Simulation summary

We ran MACE-MPA-0+D3(BJ) (machine-learned potential) on Sc2YInO6 (space group R3) and found that its S-wave velocity of the polycrystalline material is 3.710 km s⁻¹ and its elastic Debye temperature θ$_D$ is 528.2 K.
When tetragonal Re$_2$WMo$_5$ (space group No. 115) is calculated with SevenNet-0 (machine-learned potential), the S-wave velocity of the polycrystalline material is 2.425 km s⁻¹ and the elastic Debye temperature θ$_D$ is 324.5 K.
We ran MACE-MPA-0 (machine-learned potential) on orthorhombic Zn$_3$MgS$_3$Te (space group No. 38) and found that its S-wave velocity of the polycrystalline material is 2.295 km s⁻¹ and its elastic Debye temperature θ$_D$ is 269.0 K.
When cubic In$_4$Sb$_3$P (space group No. 215) is calculated with DFT-LDA (remark: doubtful), the S-wave velocity of the polycrystalline material is 1.838 km s⁻¹ and the elastic Debye temperature θ$_D$ is 194.6 K.
We ran SevenNet-l3i5 (machine-learned potential) on Hg4TeSe3 (space group P-43m) and found that its S-wave velocity of the polycrystalline material is 1.262 km s⁻¹ and its elastic Debye temperature θ$_D$ is 132.8 K.
When orthorhombic NbZrHfGeO$_8$ (space group No. 16) is calculated with MACE-MPA-0 (machine-learned potential), the S-wave velocity of the polycrystalline material is 3.450 km s⁻¹ and the elastic Debye temperature θ$_D$ is 520.3 K.
We ran PET-OMat-S (machine-learned potential) on cubic Ga$_4$Li$_4$SiGe$_3$ (space group No. 215) and found that its S-wave velocity of the polycrystalline material is 2.875 km s⁻¹ and its elastic Debye temperature θ$_D$ is 363.7 K.
When tetragonal V$_2$BiLuO$_8$ (space group No. 82) is calculated with MACE-MPA-0+D3(BJ) (machine-learned potential), the S-wave velocity of the polycrystalline material is 2.777 km s⁻¹ and the elastic Debye temperature θ$_D$ is 403.1 K.
When ZnNi3TiSiO8 (space group R3m) is calculated with CHGNet 0.3.0 (machine-learned potential), the S-wave velocity of the polycrystalline material is 2.999 km s⁻¹ and the elastic Debye temperature θ$_D$ is 461.2 K.
We ran GGA-PBE on CsCl-type WTa and found that its S-wave velocity of the polycrystalline material is 2.052 km s⁻¹ and its elastic Debye temperature θ$_D$ is 267.2 K.
When cubic Ag$_3$CuBr$_4$ (space group No. 215) is calculated with PET-MAD-S 1.6 (machine-learned potential), the S-wave velocity of the polycrystalline material is 0.814 km s⁻¹ and the elastic Debye temperature θ$_D$ is 90.76 K.
When tetragonal TiZrLi$_4$Si$_2$O$_{10}$ (space group No. 99) is calculated with rigid-ion Morse (force field) (remark: doubtful: it relaxed to a cell whose proportions differ from the given one's by over 8%), the S-wave velocity of the polycrystalline material is 5.228 km s⁻¹ and the elastic Debye temperature θ$_D$ is 794.6 K.
When monoclinic W$_2$MoTiGe$_8$ (space group No. 6) is calculated with PET-MAD-S 1.6 (machine-learned potential), the S-wave velocity of the polycrystalline material is 3.248 km s⁻¹ and the elastic Debye temperature θ$_D$ is 426.3 K.
We ran PET-MAD-S 1.6 (machine-learned potential) on Ba4HF3Cl4 (space group I-42m) and found that its S-wave velocity of the polycrystalline material is 2.048 km s⁻¹ and its elastic Debye temperature θ$_D$ is 238.2 K.
We ran PBEsol+D3 on monoclinic AgNa$_2$LiO$_2$ (space group No. 15) and found that its S-wave velocity of the polycrystalline material is 2.017 km s⁻¹ and its elastic Debye temperature θ$_D$ is 279.8 K.
When LaZn2Pt3 (space group Cmmm) is calculated with SevenNet-l3i5 (machine-learned potential), the S-wave velocity of the polycrystalline material is 1.706 km s⁻¹ and the elastic Debye temperature θ$_D$ is 216.2 K.
When orthorhombic Ca$_2$Rb$_2$Cs$_3$As$_3$ (space group No. 44) is calculated with r²SCAN, the S-wave velocity of the polycrystalline material is 1.752 km s⁻¹ and the elastic Debye temperature θ$_D$ is 172.1 K.
When monoclinic GaAlSc$_4$N$_6$ (space group No. 12) is calculated with PET-OMat-S (machine-learned potential), the S-wave velocity of the polycrystalline material is 5.281 km s⁻¹ and the elastic Debye temperature θ$_D$ is 788.0 K.
When cubic Si$_7$Ge (space group No. 215) is calculated with GGA-PBEsol, the S-wave velocity of the polycrystalline material is 4.684 km s⁻¹ and the elastic Debye temperature θ$_D$ is 565.5 K.
We ran GGA-PBEsol on orthorhombic SnMg$_2$S$_3$ (space group No. 71) and found that its S-wave velocity of the polycrystalline material is 3.213 km s⁻¹ and its elastic Debye temperature θ$_D$ is 393.2 K.
When orthorhombic ZnCd$_3$Te$_2$Se$_2$ (space group No. 35) is calculated with GGA-PBE, the S-wave velocity of the polycrystalline material is 1.714 km s⁻¹ and the elastic Debye temperature θ$_D$ is 181.7 K.
We ran SevenNet-0 (machine-learned potential) on cubic BiNb$_6$Sb (space group No. 200) and found that its S-wave velocity of the polycrystalline material is 2.321 km s⁻¹ and its elastic Debye temperature θ$_D$ is 290.2 K.
When cubic In$_4$CdZnO$_8$ (space group No. 216) is calculated with DFT-LDA, the S-wave velocity of the polycrystalline material is 2.716 km s⁻¹ and the elastic Debye temperature θ$_D$ is 385.8 K.
We ran PET-OMat-S (machine-learned potential) on orthorhombic VHf$_2$C$_3$ (space group No. 71) and found that its S-wave velocity of the polycrystalline material is 3.972 km s⁻¹ and its elastic Debye temperature θ$_D$ is 580.9 K.